crystal	space group	system	theory	result	expt.
anti-rutile Ti₂N	-	-	r2SCAN	calculated density 4.95 g cm⁻³; decomposition energy ΔEd (compound minus competing phases) -52 meV atom⁻¹; cohesive energy per atom 6.18 eV per atom; Fermi-level density of states 0.45 per eV per atom	density = 4.91 g/cm³ (X-ray density)
Mn₄FeGa₃	P3̄1m	-	r2SCAN	calculated density 7.11 g cm⁻³; decomposition energy ΔEd (compound minus competing phases) 17 meV atom⁻¹; cohesive energy per atom 3.44 eV per atom; Fermi-level density of states 0.58 per eV per atom	-
Mn₂FeAl₃	P4/mmm	NSP calculation	r2SCAN	calculated density 5.75 g cm⁻³; cohesive energy per atom 3.56 eV per atom; Fermi-level density of states 1.733 per eV per atom	-
Ca₃WO₆	P2₁/c	-	r2SCAN	calculated density 5.18 g cm⁻³; decomposition energy ΔEd (compound minus competing phases) 8 meV atom⁻¹; cohesive energy per atom 6.19 eV per atom	-
Ti₆Ge₂C	P3̄m1	-	r2SCAN	calculated density 5.32 g cm⁻³; decomposition energy ΔEd (compound minus competing phases) 236 meV atom⁻¹; cohesive energy per atom 5.30 eV per atom; Fermi-level density of states 0.72 per eV per atom	-
Mn₂Fe₃Ga₃	Pmmm	-	r2SCAN	calculated density 7.80 g cm⁻³; decomposition energy ΔEd (compound minus competing phases) 47 meV atom⁻¹; cohesive energy per atom 3.76 eV per atom; Fermi-level density of states 0.51 per eV per atom	-
Zn3TeS2	Cc	-	r2SCAN	calculated density 4.81 g cm⁻³; decomposition energy ΔEd (compound minus competing phases) 42 meV atom⁻¹; cohesive energy per atom 2.89 eV per atom	-
CaC₂S₂O₆F₆	R3̄	-	r2SCAN+rVV10	calculated density 2.28 g cm⁻³; decomposition energy ΔEd (compound minus competing phases) 152 meV atom⁻¹; cohesive energy per atom 4.59 eV per atom	-
Cu₂HfIn	Fm3̄m	-	r2SCAN	calculated density 10.91 g cm⁻³; decomposition energy ΔEd (compound minus competing phases) -9 meV atom⁻¹; cohesive energy per atom 4.35 eV per atom; Fermi-level density of states 0.30 per eV per atom	-
ThNiAs₂	P4/nmm	-	r2SCAN	calculated density 9.37 g cm⁻³; decomposition energy ΔEd (compound minus competing phases) 52 meV atom⁻¹; cohesive energy per atom 5.07 eV per atom; Fermi-level density of states 0.85 per eV per atom	-
LuZr	P-6m2	-	r2SCAN	calculated density 8.57 g cm⁻³; decomposition energy ΔEd (compound minus competing phases) 57 meV atom⁻¹; cohesive energy per atom 4.95 eV per atom; Fermi-level density of states 1.36 per eV per atom	-
LaMnSi2	Cmcm	-	r2SCAN	calculated density 5.29 g cm⁻³; decomposition energy ΔEd (compound minus competing phases) -2 meV atom⁻¹; cohesive energy per atom 4.78 eV per atom; Fermi-level density of states 0.38 per eV per atom	-
Mg₂ZnO₃	Immm	-	r2SCAN	calculated density 4.75 g cm⁻³; decomposition energy ΔEd (compound minus competing phases) 30 meV atom⁻¹; cohesive energy per atom 4.73 eV per atom	-
Ge₃AsP₂	C2/m	-	r2SCAN+rVV10	calculated density 4.43 g cm⁻³; decomposition energy ΔEd (compound minus competing phases) 0 meV atom⁻¹; cohesive energy per atom 3.76 eV per atom	-
ZnSe	-	-	r2SCAN	calculated density 5.27 g cm⁻³; decomposition energy ΔEd (compound minus competing phases) -527 meV atom⁻¹; cohesive energy per atom 2.85 eV per atom	density = 5.27 g/cm³ (300 K), cohesive energy = 119.2 kcal/mol (atomization energy per formula unit)
Ca₂Ni₆P₅	I4/mmm	-	r2SCAN	calculated density 5.56 g cm⁻³; decomposition energy ΔEd (compound minus competing phases) 16 meV atom⁻¹; cohesive energy per atom 4.59 eV per atom; Fermi-level density of states 0.53 per eV per atom	-